single Au adatom at an A step (with a square microfacet) of Cu(111) by DFT (PBEsol) → E(step foot) − E(terrace) -0.669 eV